{"formula": "Zn2SnSe3S", "sg": "Cm", "xc": "SOGGA11", "formation energy from the elements [eV atom⁻¹]": -0.4}
{"formula": "SrCu3", "sg": "R-3m", "case": "Ag-on-Cu substitution (site 1 of 2), 1 in every 24 substituted", "xc": "r²SCAN", "a [Å]": 4.207, "c-axis lattice parameter [Å]": 15.71, "mean dopant–neighbour distance over the 6 closest atoms [Å]": 2.539, "ΔV/V (per-atom volumes) [%]": 1.314}